Simulation summary

crystal	system	theory	quadrupole coupling constant C$_{Q}$(²⁷Al) [MHz]	Voronoi atomic spin population ρ [electrons]
alpha-alumina	As$_\text{Al}$ center, charge -1, spin 1/2, about C3 symmetry, nucleus: Al with 6 O at 1.87 to 1.98 Å, 3.19 Å from the atom with the most spin	PBEsol on HSE06 geometries	2.16	0.012